Simulation summary

According to optB88-vdW, WMo3Te8 [Imm2] (at 1.5 GPa) has a mh* (harmonic average over directions) of 1.282 m₀.